Calculated properties

We ran HSE06 on BrClFU (R3m) and found that its calculated E_g^dir is 2.73 eV.